{"compound": "decomposition of surface-bound SiH3SiH to surface-bound SiH3 and SiH on silicon-terminated Mo5Si3(110)", "method": "harmonic transition-state theory on optB88-vdW//rev-vdW-DF2", "remark": "the same calculation in rev-vdW-DF2 missed its lab check on barriers; the saddle is mainly another motion than the bond's breaking", "log10 of the forward rate constant in s⁻¹ at 200 °C": 8.0, "log10 of the forward rate constant in s⁻¹ at 300 °C": 8.9, "log10 of the forward rate constant in s⁻¹ at 400 °C": 9.5, "lg(k_rev/s⁻¹) at 300 °C, site-normalised, unit coverages": 2.9}
{"compound": "one Ag atom on a substrate-free 1T-HfS2 single layer with an isolated S vacancy in the upper atomic plane of S", "system": "binding site reached from above, in-plane periodic sheet, 47 atoms per cell excluding the adatom", "method": "r2SCAN+rVV10", "remark": "the spin state depends on the k-mesh", "absolute HOMO level on the vacuum scale, atom side [eV]": -4.98, "E_LUMO − E_vac (atom side) [eV]": -4.86}
{"compound": "methylated amorphous SiO2 (a model of SiOCH), with 2.8 Si-CH3 and 1.4 OH per nm²", "system": "reaction O-H* + CoCp2 → O-Co(C5H5)* + CpH (CoCp2 = bis(cyclopentadienyl)cobalt) at a full inhibitor layer of (dimethylamino)trimethylsilane (bound by SiMe3(NMe2) + H* → SiC3H9* + C2H7N; 0.7 per nm²), 1.45 nm² cell, gas at 10 Pa", "method": "transition-state theory on r2SCAN+rVV10", "remark": "not checked against measurements; one patch of a glass that a learned potential made; the slab may have a lower form; with estimated vibrations", "Arrhenius activation energy at 250 °C, relative to the adsorbed state [eV]": 1.61, "base-10 logarithm of the Arrhenius A factor for reaction from the adsorbed precursor state in s⁻¹ at 250 °C": 12.1, "log10 of the forward rate constant from the adsorbed state (s⁻¹) at 250 °C": -3.5, "log10 of the back-reaction rate constant in s⁻¹ at 250 °C": 7.0, "Ea,des of the gaseous product at 250 °C (Arrhenius) [eV]": 1.13, "log10 of the prefactor of desorption of the gaseous product in s⁻¹ at 250 °C": 19.2}
{"compound": "SiHI–MoSi2(110) adsorption system (tetragonal substrate, molybdenum/silicon surface termination)", "method": "rev-vdW-DF2", "remark": "some starts fell apart, so it may be short-lived", "q_Bader(ads) [e]": -0.28, "ΔΦ_ads at an area of 1.25 nm² per adsorbate [eV]": 0.15, "highest adsorbate normal-mode frequency (harmonic approximation) [cm⁻¹]": 2048}
{"compound": "aqueous cleavage of the Al-F bond of [AlF(H2O)4-F]⁺ by F⁻", "system": "3 additional explicit water molecules, 1 M etchant, pathway in which the metal first binds the incoming group", "method": "PBE0-D3(BJ)/SMD//B3LYP-D4", "remark": "this method missed its lab check", "ΔGRC relative to isolated reactants (T = 25 °C) [kJ mol⁻¹]": -21.0, "ΔG_TS1 relative to the sum of the isolated reactants (Al–F bond making, T = 25 °C) [kJ mol⁻¹]": 15.0, "intermediate free energy referenced to the free reactants (bond not yet broken, entering group other than water bonded to the metal, 25 °C) [kJ mol⁻¹]": -42.9, "ΔG‡(TS2) with respect to the separated reactants for Al–F bond scission at 25 °C [kJ mol⁻¹]": 15.5, "ΔGPC relative to isolated reactants (T = 25 °C) [kJ mol⁻¹]": -23.6}
{"compound": "Hf2Si", "space_group": "I4/mcm", "system": "Hf self-interstitial", "method": "PBEsol + dilute-defect thermodynamics", "remark": "not checked against measurements", "low-T effective defect formation energy, E_f^eff, for the on-stoichiometry crystal [eV]": 7.12}
{"compound": "gas-phase reaction TaF3Cl2 → TaF2Cl2 + F", "method": "a collision-limit estimate on ωB97M(2)//PBE0-D3(BJ)", "remark": "not checked against measurements", "upper-limit estimate of log10(k∞ / s⁻¹) at T = 200 °C": -43.2, "upper-limit estimate of log10(k∞ / s⁻¹) at T = 300 °C": -32.6, "upper-limit estimate of log10(k∞ / s⁻¹) at T = 400 °C": -25.2}
{"compound": "h-BN", "space_group": "P6_3/mmc", "system": "Ti at an interstitial site", "method": "DD-RSH-CAM", "remark": "a lower state may be missing; this method missed its lab check", "maximum stable charge state, q_max [e]": 2, "minimum stable charge q_min [e]": -1}
{"compound": "C", "space_group": "Fd-3m", "system": "In on C's site at the intrinsic stacking fault on (111), charge -1", "method": "HSE06 on r2SCAN geometries (VASP)", "remark": "not checked against measurements", "ΔE_seg (site adjacent to the fault plane, nearest position, negative = segregation favored) [eV]": -0.974}
{"compound": "Lu5Si3", "space_group": "P6_3/mcm", "system": "relaxed using the r2SCAN functional", "method": "r2SCAN with spin–orbit coupling", "mean Fermi velocity vF [×10⁵ m/s]": 3.10}
{"compound": "Si(ads) on Ti5Si3(0001), mixed Si–Ti termination", "system": "1.44 nm² surface supercell", "method": "rev-vdW-DF2", "remark": "not checked against measurements; at best metastable in rev-vdW-DF2; the program warned about an electronic state", "average formation energy per adsorbed species at 19.4 per square nanometre, relative to SiH4 and H2 in the gas phase [eV]": -0.17}
{"compound": "the gas-phase reaction [B(tBu)3]2 → 2 B(tBu)3", "method": "ωB97M(2)//PBE0-D3(BJ)", "remark": "not checked against measurements; the dimer is a loose pair", "dissociation enthalpy at 298 K [kJ mol⁻¹]": 16.7}
{"compound": "a (110) superlattice of perovskite SrTiO3 and BaTiO3", "system": "1 and 3 cation planes in turn, stress-free, space group Pm, pseudocubic axes a ≤ b", "method": "r2SCAN+rVV10", "remark": "not checked against measurements; omits the quantum motion that keeps real SrTiO3 non-polar", "average polar shift of Ti in the a direction [Å]": 0.099, "mean Ti polar displacement along the b axis [Å]": 0.099, "polar displacement parallel to c averaged over titanium sites [Å]": 0.079}
{"compound": "atomic H adsorbed on Ru(0001) precovered with 1.9 (EtCp) per nm²", "system": "1.59 nm² cell", "method": "optB88-vdW//rev-vdW-DF2", "remark": "the same calculation in rev-vdW-DF2 missed its lab check on clean surfaces; the clean surface's cell may differ in width", "ΔE_ads relative to the clean surface (positive = weaker adsorption) [eV]": 0.00}
{"compound": "amorphous indium gallium zinc oxide with an atomic ratio of In:Ga:Zn = 2:1:1", "system": "O atom (bonded to 3 In and 1 Zn; to 2 In and 1 Zn without the defect; 3.45 Å from the defect) at an O vacancy (charge 0; the missing O was bonded to 1 Ga and 2 Zn; nearest metals Ga at 1.6 Å, Zn at 1.6 Å, Zn at 2.8 Å, Zn at 3.0 Å and Zn at 3.3 Å)", "method": "DFT-r2SCAN", "remark": "such values missed their lab check; a learned potential made the glass", "NQCC C_Q for ¹⁷O [MHz]": -1.42, "ηQ": 0.71}
{"compound": "Ruddlesden–Popper (RP) compound Ba3Zr2O7", "system": "(001) film at -2% biaxial strain, space group Ccce, the ideal Ruddlesden-Popper cell's axes a ≤ b, single domain at 0 K and fixed strain", "method": "DFT (LDA)", "remark": "not checked against measurements", "avg. static dielectric constant κ": 32.6, "static out-of-plane permittivity": 24.8, "εs along a": 36.5, "εb(0)": 36.5, "static dielectric tensor component εcc": 24.8}
{"compound": "gaseous (CH2SiH2)2", "system": "name: 1,3-disilacyclobutane", "method": "PBE0-D3(BJ)//ωB97X-D3(BJ)", "vertical ionization energy [eV]": 9.60, "adiabatic ionization energy [eV]": 9.01}
{"compound": "surface decomposition of C2H5* to CH3CH* + H* on the Si termination of CoSi2(111)", "method": "rev-vdW-DF2", "remark": "not checked against measurements", "energy of reaction with all species adsorbed separately [eV]": 0.29}
{"compound": "Ti(CH3C(CH2)CH3)Cl3 adsorbed on Al3Ti(110) terminated by a layer of Al atoms", "method": "r2SCAN+rVV10//rev-vdW-DF2", "remark": "the same calculation in rev-vdW-DF2 missed its lab check", "formation energy taking Ti(s), CH4(g), HCl(g) and H2(g) as the reference states [eV]": -2.69}
{"compound": "Hf2Be17", "space_group": "R-3m", "system": "relaxed using the r2SCAN functional", "method": "DFT-PBEsol", "Sharvin conductance per unit area through the (0001) plane [×10¹⁵ S/m²]": 0.404, "Sharvin conductance per unit area through the (10-10) plane [×10¹⁵ S/m²]": 0.412, "Sharvin conductance per unit area through the (11-20) plane [×10¹⁵ S/m²]": 0.403, "Sharvin conductance per unit area through the (10-11) plane [×10¹⁵ S/m²]": 0.412}
{"compound": "H-covered 4H-SiC(0001) with bilayer steps", "system": "reaction CH3(g) + H* → CH4(g) (abstraction by a radical) at a surface C atom at a step's edge, 2.62 nm² cell", "method": "ωB97M-V//r2SCAN+rVV10", "remark": "not checked against measurements", "E_ads before reaction (negative = bound) [eV]": -0.18, "energy of reaction between isolated reactants and isolated products [eV]": -0.20, "energy change from separated reactants to products still adsorbed on the surface [eV]": -0.37, "product desorption energy [eV]": 0.17}
{"compound": "elementary step Mo(CO)2(NO)* + * → Mo(CO)2* + NO* on Mo(321)", "method": "optB88-vdW//rev-vdW-DF2", "remark": "this method puts whole depositions too far uphill", "energy of reaction with all species adsorbed separately [eV]": 0.04}
{"compound": "monoclinic HfO2", "system": "defect pair of Ti at the Hf position and the O self-interstitial, ground-state configuration in each charge state", "method": "DFT-HSE06", "remark": "the supercell may bias an open shell's anisotropy; not checked against measurements", "formation energy shift per percent of tensile biaxial (001) strain, q = +1, at EF = EV [meV/%]": 73, "slope of defect formation energy vs. tensile strain, uniaxial stress along [100], charge +1, Fermi level at the valence band edge [meV/%]": 10}
{"compound": "CH3 on Se's site in free-standing monolayer 2H-WSe2", "method": "rev-vdW-DF2", "remark": "the same atoms are lower as another defect; such values missed their lab check", "(1+/0) CTL above the VBM [eV]": 1.02, "(1+/0) CTL below the CBM [eV]": 0.58, "ε(+1/0) − E_vac [eV]": -4.30, "(0/1-) CTL above the VBM [eV]": 1.38, "(0/1-) CTL below the CBM [eV]": 0.22, "ε(0/-1) − E_vac [eV]": -3.94}